Calculated properties

Q: What does HISS give for a Si dangling bond (backed by two C and one N) with added SH near the interface of nitrided SiO2 on 4H-SiC(11-20) (0.7 Å into the 4H-SiC from interface 2) (remark: one site in one model; one charge is only metastable; a lower structure may be missing; the same calculation in HSE06 missed its lab check)?
A: The transition level above valence band of 4H-SiC (+1/0) is -0.35 eV.

Q: What does r2SCAN meta-GGA give for Zn replacing Hf near the interface of an amorphous HfO<sub>2</sub> layer on amorphous InGa<sub>3</sub>Zn<sub>2</sub>O<sub>8</sub> (within a-HfO<sub>2</sub>, 5.6 Å beyond interface 2, first shell of 7 O) (remark: one site in one model; includes a wider rearrangement of the stack; involves a charge at which the stack's own anions bond to each other; not converged with the cell's size; the same calculation in HSE06 missed its lab check)?
A: The effective correlation energy U (charge +1) is -0.28 eV, the effective correlation energy U (charge 0) is 0.58 eV and the effective correlation energy U (charge -1) is -0.01 eV.

Task: estimate the r2SCAN+rVV10 result for the reaction N-H* + SnMe4 → N-SnMe3* + CH4 (first ligand exchange) on (0001) surface of β-Si<sub>3</sub>N<sub>4</sub> covered with NH<sub>2</sub> (6.0 nm⁻²) and NH (6.0 nm⁻²) (1.50 nm² surface cell).
Answer: highest occupied level of the slab (before the step, relative to vacuum) -4.24 eV, lowest unoccupied level of the slab (before the step, relative to vacuum) -0.54 eV and change in the cell's outward dipole (at the transition state, from the surface before the step) -0.34 e Å

Q: What does r2SCAN with half a core hole give for an O atom (neighbours Ga at 1.81 Å (which has 4 O), Ga at 1.93 Å (5 O), Zn at 1.94 Å (4 O)) in amorphous GaZnO_x (Ga/Zn = 1/1) (sample 2, generated by quenching, no defect introduced, smeared by 1 eV, energy axis anchored to the peak position measured for ZnO) (remark: not checked against measurements; a learned potential made the glass)?
A: The peak cross-section of the O K-edge absorption (1st of 3 peaks) is 0.99 Mb, the peak cross-section of the O K-edge absorption (2nd of 3 peaks) is 0.98 Mb and the peak cross-section of the O K-edge absorption (3rd of 3 peaks) is 0.91 Mb.

Q: What does HSE06 hybrid DFT give for near-interface N_O plus F in an a-Al<sub>2</sub>O<sub>3</sub>/a-InGaZnO<sub>4</sub> stack (d<sub>int</sub> = 6.5 Å (in a-InGaZnO<sub>4</sub>, from interface #1)) (remark: one site in one model; includes a wider rearrangement of the stack; its depth differs with its charge; an unsure charge correction; not checked against measurements)?
A: The binding energy (positive if bound) relative to a free F atom (charge +4 before and after) is 4.31 eV.

Task: estimate the r2SCAN on r2SCAN+rVV10 geometries result for an O atom (bonded to H and C, and to Cu of the surface; donating an H bond to O) of intact adsorbed acetylacetone (enol) on clean (100) surface of copper (coverage = 0.99/nm2).
Answer: Bader charge of O (ground state) -1.22 e, Bader charge of O (with the core hole, counting its charge) -0.79 e and adsorbate's gain of Bader electrons with the core hole (which overstates the charge transfer) 0.72

Task: estimate the DFT (PBEsol) result for a cluster of 2 Nb atoms on the bare RuAl(110) surface (lowest-energy flat-lying configuration).
Answer: shortest Nb-Nb distance within the cluster 3.29 Å, shortest distance to a surface Ru atom 2.25 Å, net Bader charge on the cluster 0.60 e, net Hirshfeld spin moment on the cluster 0.0 μB and adhesion energy against the free cluster frozen in this shape (positive if bound) 12.39 eV

Q: What does harmonic transition-state theory on optB88-vdW//rev-vdW-DF2 give for the elementary step SiH<sub>2</sub>I<sub>2</sub>* → SiHI<sub>2</sub>* + H* on NbSi<sub>2</sub>(10-12) (Si termination) with CH<sub>3</sub>O pre-adsorbed at 7.8 per nm² (1.53 nm² surface supercell) (remark: the same calculation in rev-vdW-DF2 missed its lab check on clean surfaces' barriers; the surface itself rearranges; includes a transfer of charge that depends on the cell, and is probably overstated; the barrier may be too high, as the path starts above the reactants' lowest state; the layer rearranges into a higher form than its reference, and a lower one may exist; the barrier may be too low, as DFT didn't follow the whole path)?
A: The log10 of the backward rate constant in s⁻¹ (300 °C, per site at unit coverages) is 3.5.

Task: estimate the harmonic transition-state theory on optB88-vdW//rev-vdW-DF2 result for the reaction MoH2Cp2* → MoH2(cyclo[CCHCHCHCH])(Cp)* + H* on Mo/N-terminated β-Mo2N(001) (remark: the same calculation in rev-vdW-DF2 missed its lab check on barriers; an adsorbate's ring lies on the surface, and has nearly left its metal; it probably has a faster way to split).
Answer: log10 of the forward rate constant in s⁻¹ (200 °C) 8.0, log10 of the forward rate constant in s⁻¹ (300 °C) 8.8, log10 of the forward rate constant in s⁻¹ (400 °C) 9.3 and log10 of the backward rate constant in s⁻¹ (300 °C, per site at unit coverages) 5.3

Q: What does r2SCAN+rVV10 give for the removal of one surface atom as AlCl3(g) on hydroxylated α-Al2O3(1-102), with 4.1 terminal OH and 4.1 bridging OH per nm², after replacing 8.2 OH per nm² by Cl (surface unit cell of 1.22 nm²) (remark: not checked against measurements; a rebuilt layer, which a real surface needn't reach; an upper bound; the starting surface has a lower form)?
A: The removal energy (at the easiest site found, with any ligands taken from the surface) is 3.82 eV.

Q: What does binary-encounter-Bethe (BEB) theory on G0W0 levels//ωB97X-D3(BJ) give for gaseous VMe2 (name: dimethylvanadium) (remark: not checked against measurements)?
A: The total electron-impact ionization cross section at 50 eV is 11.4 Å², the total electron-impact ionization cross section at 70 eV is 11.8 Å², the total electron-impact ionization cross section at 100 eV is 11.5 Å², the total electron-impact ionization cross section at 200 eV is 9.13 Å², the total electron-impact ionization cross section at 500 eV is 5.41 Å² and the total electron-impact ionization cross section at 1000 eV is 3.30 Å².

Task: estimate the TASK on r2SCAN+rVV10 geometries result for a shorted capacitor of polar (Pca21) Hf0.5Zr0.5O2 (001) between Ti-ended TiN(111) electrodes (8 cation planes thick, ordered alloy, rock-salt TiN strained to fit the film, abrupt single-domain model, polarization counted from cubic fluorite, with 1/2 H added for each outermost cation at its top interface, at the top electrode) (remark: the same calculation in r2SCAN+rVV10 missed its lab check; includes any change in the interface's bonding).
Answer: change in the electron barrier on polarization switching (pointing away from the electrode minus toward it) -0.55 eV

Q: What does LAK on r2SCAN geometries give for an O atom (bonded to 3 Ga; 3.42 Å from the defect) at interstitial H (charge -1; as a hydroxyl; nearest metals Zn at 2.4 Å, In at 2.5 Å, In at 2.5 Å, Ga at 2.7 Å and Ga at 2.7 Å) in amorphous 2:3:1 indium-gallium-zinc oxide (remark: such values missed their lab check; a learned potential made the glass; metals trap two of the electrons, and in HSE06 such forms are almost never as stable as charge +1)?
A: The quadrupole coupling C_Q of ¹⁷O is 5.89 MHz.

Q: What does r2SCAN meta-GGA give for O-deficient site (V_O) with added F close to the a-ZrO<sub>2</sub>/a-Al<sub>2</sub>O<sub>3</sub> interface (d<sub>int</sub> = 5.2 Å (in a-Al<sub>2</sub>O<sub>3</sub>, from interface #1)) (remark: one site in one model; a nearby site is lower; a lower state of another sort isn't counted; not checked against measurements)?
A: The binding energy (positive if bound) relative to interstitial F 5.5 Å into the amorphous Al2O3 (Fermi level at mid-gap of amorphous ZrO2) is 3.66 eV and the binding energy (positive if bound) relative to interstitial F 5.5 Å into the amorphous Al2O3 (Fermi level at the CBM of amorphous ZrO2) is -0.34 eV.

Task: estimate the CCSD(T)//ωB97X-D3(BJ) result for the gas-phase dissociative ionization e⁻ + MoCl3(NCMe) → MoCl2(NCMe) + Cl⁺ + 2 e⁻ (NCMe: acetonitrile) (remark: not checked against measurements).
Answer: thermochemical threshold energy at 0 K 15.86 eV

Task: estimate the r2SCAN molecular dynamics result for one impact of a neutral 25 eV Br atom on Si(100)-2×1 fully covered by Br-Si-Si-Br dimers (impinging normally, impact parameters 0.93 Å (Br, 2.1 Å above the top) and 0.70 Å (Si, at the top), slab 0 K, at the peak-force instant for the projectile) (remark: one trajectory, not a mean).
Answer: force on the projectile 36.8 eV/Å, distance from the projectile to the nearest Br atom 1.70 Å, depth of the projectile (below the host's highest atom, negative above it) -3.33 Å and kinetic energy of the projectile 12.78 eV

Task: estimate the TASK on r2SCAN geometries result for Si-doped diamond (Fd-3m) with [Si] = 1.4×10²¹ cm⁻³ (0.781 at.% on C sites) (neutral dopants on a regular lattice, r2SCAN cell of the dopant-free crystal, SOC off) (remark: not checked against measurements).
Answer: number of free carriers per dopant in the host's bands 0.00

Task: estimate the PBEsol ΔSCF on r2SCAN+rVV10 geometries result for an Al atom (bonded to 2 C, and to 3 Co of the surface) of intact adsorbed AlEt3 on clean (0001) surface of cobalt (coverage = 1.19/nm2) (remark: its lab check passed, but had no case like this; partly dissociated, with a bond stretched by over 18%; its calibration, in a metal, may not carry over; at best metastable, as a reacted form is lower).
Answer: core-level Al 2p3/2 binding energy (from the Fermi level, calibrated to one measured line) 72.34 eV

Q: What does r2SCAN meta-GGA give for a Zn atom (bonded to 4 O; 3.86 Å from the defect) at an O vacancy holding one H (charge +1; as H on metal; the missing O was bonded to 3 In and 1 Zn; nearest metals In at 2.0 Å, In at 2.1 Å, Zn at 2.5 Å, In at 2.6 Å and Zn at 3.2 Å) in amorphous 2:1:3 indium-gallium-zinc oxide (remark: such values missed their lab check; a learned potential made the glass)?
A: The quadrupole coupling C_Q of ⁶⁷Zn is 22.3 MHz and the field-gradient asymmetry η is 0.37.

Task: estimate the r2SCAN+rVV10 result for a T-phase (P4mm) PbZr<sub>0.5</sub>Ti<sub>0.5</sub>O<sub>3</sub> (001) layer between two grounded V (001) contacts (16 cation planes thick, ending in (Zr,Ti)O2 below and PbO above, ordered alloy, bcc V strained to fit the film, single domain, polarized away from the top interface, planes counted from the interface that the polarization points away from) (remark: not checked against measurements; the electrode is strained by up to 5.3%; an interface reacted).
Answer: out-of-plane polar cation-anion offset in cation plane 1 2.03 Å, out-of-plane polar cation-anion offset in cation plane 2 0.35 Å, out-of-plane polar cation-anion offset in cation plane 3 0.37 Å, out-of-plane polar cation-anion offset in cation plane 4 0.31 Å, out-of-plane polar cation-anion offset in cation plane 5 0.39 Å and out-of-plane polar cation-anion offset in cation plane 6 0.30 Å

Q: What does r2SCAN+rVV10 give for the band of the O-H stretch of weakly hydrogen-bonded OH bonded to three La (the lower in wavenumber of 2 such; one mode per cell) at the reacting site after the step O-H* + HfCl4 → O-HfCl3* + HCl on hydroxylated hexagonal La<sub>2</sub>O<sub>3</sub>(0001) with 10.0 × 10¹⁴ OH per cm² (1.2 nm² supercell) (remark: one of several forms of this termination; the product may have lower forms)?
A: The mean length of the stretching bonds is 0.969 Å, the Cartesian force constant between the bond's two atoms (along the bond) is 46.6 eV/Å² and the hydrogen-bond length from H to Cl is 2.49 Å.

Q: What does r2SCAN molecular dynamics give for the recoil ejection of O from the surface of bare (10-10) surface of wurtzite ZnO (single trajectory, 7.89 eV given to the O on top of the slab (3 O-Zn bonds to the surface), directed 25° off the outward normal along a random unobstructed azimuth, 1.34 nm² lateral cell, 0 K)?
A: The greatest force pulling the O back is 4.17 eV/Å, the rise of the O at the greatest force is 1.21 Å, the angle of its flight from the normal (as the O comes clear) is 59 degrees, the kinetic energy of its lateral motion (as the O comes clear) is 1.07 eV, the kinetic energy of the slab (as the O comes clear) is 0.42 eV and the largest displacement in the slab (as the O comes clear) is 0.46 Å.

Q: What does rev-vdW-DF2 give for Al(iPr-amd)(C<sub>2</sub>H<sub>5</sub>)<sub>2</sub>/NiAl(100) (Al-terminated) (iPr-amd: N,N'-diisopropylacetamidinate) (remark: a bond is so stretched that an adsorbate may be little more than its pieces)?
A: The zero-point energy change on adsorption is -0.02 eV, the net Bader charge on the adsorbate is -2.91 e, the work function change on adsorption (one adsorbate per 1.49 nm²) is -0.80 eV and the highest harmonic wavenumber of the adsorbate is 3079 cm-1.

Task: estimate the transition-state theory on r2SCAN on r2SCAN+rVV10 geometries result for one Xe atom in amorphous SiO2 of ordinary density, built by bond switching (remark: not checked against measurements; the glass is a bond-switching model; uncertain by an order of magnitude or more; a real film may be far more permeable).
Answer: log10 of the permeability in mol/(m s Pa) (dilute gas, 25 °C, median over 5 cells) -63.5, log10 of the permeability in mol/(m s Pa) (dilute gas, 200 °C, median over 5 cells) -45.4, log10 of the permeability in mol/(m s Pa) (dilute gas, 400 °C, median over 5 cells) -36.2 and log10 of the permeability in mol/(m s Pa) (dilute gas, 900 °C, median over 5 cells) -26.9

Q: What does r2SCAN on HSE06 geometries give for a substitutional S impurity at the O site (S<sub>O</sub>) in m-ZrO<sub>2</sub> (charge +3, spin 1/2, on the O site with 3 Zr at a mean 2.09 Å, about C1 symmetry, nucleus: Zr with 6 O at 2.03 to 2.30 Å and 1 S at 2.98 Å, 2.98 Å from the atom with the most spin) (remark: this charge is never the stable one; the isotropic part lacks core polarization; in a test radical the isotropic part was over 25% off the all-electron value)?
A: The axial ⁹¹Zr hyperfine coupling b (A∥ = a + 2b) is -3.67 MHz.

Task: estimate the r2SCAN+rVV10 on rescaled r2SCAN geometries result for F trapped at a vacancy of Hf in HfB2 (P6/mmm) (F next to 6 B and 2 Hf) (remark: not checked against measurements).
Answer: binding energy of interstitial F to the vacancy (positive if they attract, without zero-point energy) 3.07 eV and binding energy of interstitial F to the vacancy (positive if they attract, with zero-point energy from r2SCAN) 3.11 eV

Task: estimate the HSE06+D3(BJ) result for an S-vacancy–2H complex near the interface of an amorphous SiO<sub>2</sub> overlayer on monolayer MoS<sub>2</sub> (distance to interface 1 = 1.5 Å, in 1L-MoS<sub>2</sub>) (remark: one site in one model; a broken-symmetry spin state; not checked against measurements).
Answer: binding energy (positive if bound) relative to 2 free H atoms (charge -1 before and after) 5.10 eV and binding energy (positive if bound) relative to 2 free H atoms (Fermi level at the CBM of monolayer MoS2) 5.10 eV

Q: What does HSE06 hybrid DFT give for the Sr–Sr complex (Sr<sub>Hf</sub>–Sr<sub>Hf</sub>) in polar orthorhombic HfO<sub>2</sub> (#29) (ground-state structure at each charge state q) (remark: not checked against measurements)?
A: The lowest principal value of the elastic dipole (positive if it expands the crystal) (charge -2, Fermi level at the valence band top) is 29.1 eV, the middle principal value of the elastic dipole (positive if it expands the crystal) (charge -2, Fermi level at the valence band top) is 42.9 eV and the highest principal value of the elastic dipole (positive if it expands the crystal) (charge -2, Fermi level at the valence band top) is 52.6 eV.

Task: estimate the rev-vdW-DF2 result for (CH3)3CNH2 adsorbed on Mo(110) precovered with 10.7 CO per nm² (1.12 nm² cell) (remark: this method missed its lab check on clean surfaces; it binds differently on the clean surface).
Answer: change in adsorption energy from the clean surface (positive if weaker) 0.95 eV

Task: estimate the HSE06//r2SCAN+rVV10 result for the reaction H(g) → H(surface) on H/InP(110) with 10.9 H atoms nm⁻² adsorbed on the originally clean surface (surface unit cell of 1.47 nm²) (remark: r2SCAN+rVV10 missed its lab check on metals; a rebuilt layer, which a real surface needn't reach).
Answer: mean reaction energy (from zero up to this coverage) -2.36 eV

Task: estimate the PBEsol ΔSCF on r2SCAN+rVV10 geometries result for a surface Al atom (bonded to F and 3 N; 1.7 Å below the adsorbate-free surface's top heavy atom) beside intact adsorbed EtSH on F/AlN(0001) at θ = 0.75 F per surface Al (coverage = 1.00/nm2) (remark: its lab check passed, but had no case like this; the slab has an unscreened polarization field; the slab's own field lowers the top's lines by roughly 0.55 eV against the substrate's; its calibration, in a metal, may not carry over; a bond of the surface opens).
Answer: core-level Al 2p3/2 binding energy (from the vacuum level of the adsorbate-free surface, calibrated to one measured line) 79.48 eV

Task: estimate the r2SCAN meta-GGA result for Ti substituted on the Al sublattice at the Al-terminated θ-CuAl<sub>2</sub>(001) ‖ O-terminated α-quartz SiO<sub>2</sub>(0001) coincidence interface (solute at the most compressed of the Al sites, 1.08 nm² of interface per solute, matching 3:5 surface unit cells, rotated 15°, SiO<sub>2</sub> at 3.5% and -0.4% strain) (remark: not checked against measurements; an idealized interface, with no sites tried inside the SiO2; the partner has distorted).
Answer: segregation energy from a substitutional site in bulk CuAl2 (negative if bound) -0.04 eV